Calculated properties

According to HLE17, Cr2 N5 Nb2 Ta1 (Imm2) has a density of states within about 0.2 eV of the Fermi level of 0.424 states/eV per atom, a spin polarisation near the Fermi level of 8.69 % and a largest spin moment on one atom of 3.376 μB.